Simulation summary

Within r2SCAN meta-GGA, a neutral Zr vacancy (site 4 of 4) in C2N5Zr7 [C2/m, monoclinic] (supercell of 42 atoms) is found to have an average outward relaxation of the first-neighbor shell around the defect of 0.127 Å and a largest displacement magnitude among host-lattice atoms of 0.128 Å.
Within HSE06 hybrid DFT, a B dopant on a C site in C3OSc8Se3 [R-3m, rhombohedral] (1 of 6 replaced) is found to have a DOS near EF (about ±0.4 eV) of 0.261 states/eV per atom.
Within DFT-LDA, the (010) face of Ba2Cu3O5 [Immm, orthorhombic] (7.9 Å slab) is found to have a work function φ of 4.11 eV.
Within EV93, ZrMoN2 [P31m] is found to have a calculated electronic gap between occupied and empty levels of 0.104 eV.